Simulation summary

| Crystal | Space group | Case | Method | Remark | Result |
|---|---|---|---|---|---|
| bixbyite In₂O₃ | Ia3̄, no. 206 | diffusion of interstitial B, triply positive | DFT (r2SCAN) | - | migration energy (E_m) for three-dimensional transport 1.78 eV |
| monoclinic Cu₂CdSnTe₃S | Cm, no. 8 | Cd-site vacancy (VCd), under the most favorable growth conditions for the defect | r2SCAN+rVV10 with HSE06 band edges | - | defect formation energy ΔH_D,q (q = 0, E_F = E_V) 1.47 eV; defect formation energy ΔH_D,q (q = -1, E_F = E_V) 1.50 eV; defect formation energy ΔH_D,q (q = -2, E_F = E_V) 1.64 eV |
| orthorhombic perovskite SrHfO₃ | Pnma, no. 62 | (100)-oriented surface, terminated by 2 O, with SrO beneath | DFT (r2SCAN) | - | E_surf 1.5 J m-2 |
| tetragonal ordered Mg₀.₅Cd₀.₂₅Zn₀.₂₅Se | I4̄2m, no. 121 | (110)-oriented surface, Se-terminated, with 2 Mg beneath, from the bulk band edges | r2SCAN+rVV10 | - | ionization energy 6.1 eV |
| orthorhombic FeGaO₃ | - | (100)-oriented surface, terminated by 3 O, with Fe₂Ga₂O₃ beneath, from the bulk band edges | r2SCAN+U | - | ionization energy 7.2 eV |
| orthorhombic In₂Te₃ | Imm2, no. 44 | (010)-oriented surface, terminated by a half-occupied layer of Te, with Te and In beneath, from the bulk band edges | hybrid DFT (HSE06) | - | ionization energy 5.5 eV |
| beta-Ga2O3 | C2/m | Ge on Ga's site next to Zr on Ga's site | hybrid DFT (HSE06) | - | binding energy of the complex for Fermi level at the host's own trapped hole's level (energy released on pairing) -0.32 eV; binding energy of the complex for Fermi energy at mid-gap (energy released on pairing) -0.32 eV; binding energy of the complex for Fermi energy at the conduction band edge (energy released on pairing) -0.32 eV; binding energy of the complex for neutral pair from neutral constituents (energy released on pairing) -0.32 eV |
| trigonal LaPdSbO₆ | P3̄1c, no. 163 | (101̄2)-oriented surface, terminated by 2 O, with 2 O and PdSb beneath, from the bulk band edges | hybrid DFT (HSE06) | - | ionization energy 7.9 eV |
| tetragonal ordered Mg₀.₅Cd₀.₅Te | P4̄m2, no. 115 | F substitutional on Te (FTe), under the most favorable growth conditions for the defect | r2SCAN+rVV10 with HSE06 band edges | - | formation energy ΔE_f with the Fermi level at the center of the bandgap 1.63 eV |
| monoclinic SnTe₂Se₆ | C2/m, no. 12 | - | r2SCAN+rVV10 | - | single-layer electron affinity 4.93 eV; layer thickness z_max − z_min from atomic coordinates 3.36 Å; interlayer spacing in the crystal 6.24 Å; minimum interlayer atom–atom distance 3.67 Å |
| tetragonal Ti₄NiIr₃ | I4/mmm, no. 139 | (101)-oriented surface, Ni-terminated, with Ti beneath and, on the other side, Ti-terminated, with Ir, Ti, Ir, Ti and Ir beneath | DFT (r2SCAN) | - | average surface energy of the two slab faces 2.15 J m-2; mean tensile surface stress averaged over in-plane directions 3.6 N/m |
| tetragonal NdZnAsO | P4/nmm, no. 129 | (100)-oriented surface, NdZnAsO-terminated, with NdZnAsO beneath, from the bulk band edges | DFT (r2SCAN) | 4f levels left out | ionization energy 3.9 eV |
| GaP | - | Ge migration by the interstitial mechanism, zinc-blende, charge 0 | DFT (r2SCAN) | - | migration energy barrier for 3D percolation 0.90 eV |
| SnGe2O6 | C2/c | (110) surface, ending in O over O and Sn, from the bulk band edges | hybrid DFT (HSE06) | - | ionization energy 8.8 eV |
| triclinic CuP₁₀ | P1̄, no. 2 | Se substitutional on P (SeP), 2i site at (0.25, 0.91, 0.55) | r2SCAN+rVV10 with HSE06 band edges | - | (1+/0) CTL above the VBM 1.22 eV; (1+/0) CTL below the CBM 0.45 eV; (0/1-) CTL above the VBM 1.46 eV; (0/1-) CTL below the CBM 0.21 eV |
| monoclinic ZrO₂ | - | La–Ti defect pair (LaZr–TiZr) | DFT (r2SCAN) | the host may rearrange around La_Zr–Ti_Zr(+1); the host may rearrange around La_Zr–Ti_Zr(+2) | (2+/1+) CTL above the VBM -0.43 eV |